First-principles data

| formula | case | method | remark | binding energy Eb of the fluorine 1s level with respect to the vacuum level of the surface without adsorbates (calibrated to one measured line) [eV] |
|---|---|---|---|---|
| hydroxylated m-HfO2(-111) with 2.3 terminal OH, 2.3 bridging OH and 2.3 H2O per nm² | F atom (bonded to Hf of the surface) of reacted F2 (split into 2 × F (on Hf)), coverage 0.76 per nm² | HSE06 ΔSCF on r2SCAN+rVV10 geometries | its lab check passed, but had no case like this; other products may be lower | 688.33 |